compound  symmetry  system  functional  remark  electronic DOS in a window of about ±0.4 eV centered on the Fermi energy [states/eV per atom]  spin polarization near the Fermi level [%]
tetragonal KRuO₄ (potassium perruthenate)  I4₁/a, tetragonal  under biaxial strain of +4.5% in the (110) plane  GGA-PBE  doubtful: the average over energy may be far from the value at the Fermi level itself, and can even change the other way  0.543  55.94